Simulation summary

1. amorphous InGaZnO₄ surface with OH at an areal density of 6.9 nm⁻², C atom (in C10H14InO4; bonded to H and 2 C; one of 2 alike) of the adsorbed product of the step O-H* + In(acac)3 → O-In(acac)2* + Hacac, coverage = 0.86/nm2: r2SCAN ΔSCF on r2SCAN+rVV10 geometries (remark: not checked against measurements; one small patch, and a learned potential made the glass; the surface is metastable, as it has a lower form; the product may have lower forms) core-level C 1s binding-energy shift (relative to C bonded to H and 2 C in gaseous In(acac)3) -0.59 eV, initial-state part of the C 1s shift (relative to C bonded to H and 2 C in gaseous In(acac)3) 0.32 eV, final-state (screening) part of the C 1s shift (relative to C bonded to H and 2 C in gaseous In(acac)3) -0.91 eV
2. α-Al₂O₃ (0001) (hydroxylated, bridging OH: 15.3 nm⁻²), C atom (in C2H7OSi; bonded to 3 H and Si; one of 2 alike) of the adsorbed product of the step O-SiMe2(NMe2)* + H2O → O-SiMe2(OH)* + HNMe2 (earlier: SiMe2(NMe2)2 binds at O-H and loses NMe2 as HNMe2), coverage = 0.73/nm2: HSE06 ΔSCF on r2SCAN+rVV10 geometries (remark: not checked against measurements; the product may have lower forms) core-level C 1s binding-energy shift (relative to C bonded to 3 H and Si in gaseous SiMe2(NMe2)2) -1.14 eV
3. hydroxylated m-ZrO₂(1̄11) at a bridging OH coverage of 4.5 nm⁻², C atom (in C3H5O2; bonded to 2 O and C) of reacted EtCOOH (split into C3H5O2 (on Zr) and H (on O)), coverage = 0.75/nm2: r2SCAN ΔSCF on r2SCAN+rVV10 geometries (remark: not checked against measurements; other products may be lower; less sure, as electrons probably drifted into a level that the hole pulls down) core-level C 1s binding-energy shift (relative to C bonded to 2 O and C in gaseous EtCOOH) -1.83 eV, final-state (screening) part of the C 1s shift (relative to C bonded to 2 O and C in gaseous EtCOOH) -1.71 eV
4. silanol-terminated SiO₂ (α-cristobalite, (101) face) with 4.9 single ≡Si–OH sites per nm², C atom (in C8H21HfN2; bonded to 2 H, N and C; C-N 1.45 Å, C-C 1.53 Å) of the adsorbed product of the step O-Hf(NEt2)3* → O-HfH(NEt2)2* + EtN=CHMe (earlier: Hf(NEt2)4 binds at O-H and loses NEt2 as HNEt2), coverage = 0.61/nm2: PBEsol ΔSCF on r2SCAN+rVV10 geometries (remark: not checked against measurements; the product may have lower forms) core-level C 1s binding-energy shift (relative to C bonded to 2 H, N and C in gaseous Hf(NEt2)4) 0.59 eV
5. Ir(111)-(2×2) with 0.25 ML of O in fcc sites, C atom (in C2H3O; bonded to O and C, and to O of the surface) of reacted acetic acid (split into C2H3O (on Ir and O) and OH (on Ir)), coverage = 0.98/nm2: r2SCAN ΔSCF on r2SCAN+rVV10 geometries (remark: not checked against measurements; other products may be lower) core-level C 1s binding-energy shift (relative to C bonded to 2 O and C in gaseous AcOH, after adding the adsorbate-free surface's work function) -2.49 eV, initial-state part of the C 1s shift (relative to C bonded to 2 O and C in gaseous AcOH, after adding the adsorbate-free surface's work function) 1.08 eV, final-state (screening) part of the C 1s shift (relative to C bonded to 2 O and C in gaseous AcOH, after adding the adsorbate-free surface's work function) -3.57 eV
6. half-monolayer (2×1) phase of O in triply coordinated sites on Mo(110), C atom (in C2F3O2; bonded to 3 F and C) of reacted CF3COOH (split into C2F3O2 (on Mo) and H (on Mo)), coverage = 0.89/nm2: r2SCAN ΔSCF on r2SCAN+rVV10 geometries (remark: not checked against measurements; other products may be lower) core-level C 1s binding-energy shift (relative to C bonded to 3 F and C in gaseous CF3COOH, after adding the adsorbate-free surface's work function) -2.07 eV, initial-state part of the C 1s shift (relative to C bonded to 3 F and C in gaseous CF3COOH, after adding the adsorbate-free surface's work function) 0.00 eV, final-state (screening) part of the C 1s shift (relative to C bonded to 3 F and C in gaseous CF3COOH, after adding the adsorbate-free surface's work function) -2.07 eV
7. β-silicon nitride (space group P6₃/m, no. 176), (Hᵢ–C(Si)) defect complex, charge +1, atom: C with 3 N at 1.37 to 1.41 Å, part of the defect: PBEsol ΔSCF on r2SCAN geometries (remark: such values missed their lab check; less sure, as charge may have moved towards the hole) core-level C 1s binding-energy shift (relative to C on Si's site at charge 0) -0.17 eV
8. bare Rh(111) slab, C atom (bonded to 3 H and Si; C-Si 1.87 Å; one of 3 alike) of intact adsorbed SiMe4, coverage = 1.01/nm2: RPBE ΔSCF on r2SCAN+rVV10 geometries (remark: not checked against measurements; the hole is probably overscreened in this small cell; a charge-transfer final state, so the main line may lie higher) core-level C 1s binding-energy shift (relative to C bonded to 3 H and Si in gaseous SiMe4, after adding the adsorbate-free surface's work function) -0.25 eV
9. bare W(110) slab, C atom (bonded to H and 2 C, and to 3 W of the surface) of intact adsorbed Ru(EtCp)2, coverage = 0.88/nm2: r2SCAN ΔSCF on r2SCAN+rVV10 geometries (remark: not checked against measurements; partly dissociated, with a bond stretched by over 18%) core-level C 1s binding-energy shift (relative to C bonded to H, 2 C and Ru in gaseous Ru(EtCp)2, 1.43, 1.43 and 2.18 Å from its heavy neighbours, after adding the adsorbate-free surface's work function) -0.28 eV, initial-state part of the C 1s shift (relative to C bonded to H, 2 C and Ru in gaseous Ru(EtCp)2, 1.43, 1.43 and 2.18 Å from its heavy neighbours, after adding the adsorbate-free surface's work function) 2.22 eV, final-state (screening) part of the C 1s shift (relative to C bonded to H, 2 C and Ru in gaseous Ru(EtCp)2, 1.43, 1.43 and 2.18 Å from its heavy neighbours, after adding the adsorbate-free surface's work function) -2.50 eV
10. surface-hydroxylated m-HfO₂(1̄11) (2.3 OH_t and 2.3 OH_br per nm²), C atom (bonded to H and 2 C) of intact adsorbed acetylacetone (enol), coverage = 0.76/nm2: PBEsol ΔSCF on r2SCAN+rVV10 geometries (remark: not checked against measurements; at best metastable, as a reacted form is lower; a bond of the surface opens) core-level C 1s binding-energy shift (relative to C bonded to H and 2 C in gaseous Hacac) -1.29 eV
11. bare Ru(0001) slab, C atom (in CH3Al; bonded to 3 H and Al) of reacted AlMe3 (split into CH3Al (on Ru) and 2 × CH3 (on Ru)), coverage = 0.99/nm2: r2SCAN ΔSCF on r2SCAN+rVV10 geometries (remark: not checked against measurements; other products may be lower) core-level C 1s binding-energy shift (relative to C bonded to 3 H and Al in gaseous AlMe3, after adding the adsorbate-free surface's work function) -0.91 eV, initial-state part of the C 1s shift (relative to C bonded to 3 H and Al in gaseous AlMe3, after adding the adsorbate-free surface's work function) 1.14 eV, final-state (screening) part of the C 1s shift (relative to C bonded to 3 H and Al in gaseous AlMe3, after adding the adsorbate-free surface's work function) -2.05 eV
12. H-terminated Si₀.₅Ge₀.₅(100)-(2×1) (one H per dimer atom), C atom (in C2H5Zn; bonded to 3 H and C) of reacted ZnEt2 (split into C2H5Zn (on Ge) and C2H5 (on Si)), coverage = 0.82/nm2: r2SCAN ΔSCF on r2SCAN+rVV10 geometries (remark: not checked against measurements; one random arrangement of the alloy; other products may be lower) core-level C 1s binding-energy shift (relative to C bonded to 3 H and C in gaseous ZnEt2) -0.64 eV, initial-state part of the C 1s shift (relative to C bonded to 3 H and C in gaseous ZnEt2) 0.49 eV, final-state (screening) part of the C 1s shift (relative to C bonded to 3 H and C in gaseous ZnEt2) -1.13 eV
13. AlN(101̄0) with one NH₂ on each surface Al atom and one H on each surface N atom, C atom (in C4H10AlO; bonded to 3 H and Al) of the adsorbed product of the step N-H* + AlMe2(OiPr) → N-AlMe(OiPr)* + CH4, coverage = 1.08/nm2: PBEsol ΔSCF on r2SCAN+rVV10 geometries (remark: not checked against measurements; the product may have lower forms) core-level C 1s binding-energy shift (relative to C bonded to 3 H and Al in gaseous AlMe2(OiPr)) -1.75 eV
14. dimerized Si(100) (2×1) fully covered by OH/H pairs, one per dimer, with the OH groups in line along one side of the row, C atom (in CH3; bonded to 3 H, and to Si of the surface) of reacted AlMe3 (split into C2H7AlO (with OH from the slab, on O) and CH3 (on Si)), coverage = 0.85/nm2: PBEsol ΔSCF on r2SCAN+rVV10 geometries (remark: not checked against measurements; other products may be lower) core-level C 1s binding-energy shift (relative to C bonded to 3 H and Al in gaseous AlMe3) -1.18 eV
15. 4H-SiC (space group P63mc), interstitial F, 4H polytype, charge -1, atom: C with 4 Si at 1.84 to 1.94 Å and 1 F at 2.29 Å, 2.3 Å from the defect: r2SCAN ΔSCF (remark: such values missed their lab check) core-level C 1s binding-energy shift (relative to the same site in the perfect crystal) -0.82 eV, core-level C 1s binding-energy shift (relative to the mean over C's sites in the perfect crystal) -0.79 eV, initial-state part of the C 1s shift (relative to the same site in the perfect crystal) -0.82 eV, final-state (screening) part of the C 1s shift (relative to the same site in the perfect crystal) 0.00 eV
16. clean (110) surface of RuAl, C atom (in C2H5N; bonded to 3 H and N) of reacted Ta(NMe2)5 (split into C8H24N4Ta (on Al and Ru), C2H5N (on Al and Ru) and H (on Ru)), coverage = 1.00/nm2: PBEsol ΔSCF on r2SCAN+rVV10 geometries (remark: not checked against measurements; other products may be lower) core-level C 1s binding-energy shift (relative to C bonded to 3 H and N in gaseous Ta(NMe2)5, after adding the adsorbate-free surface's work function) -0.06 eV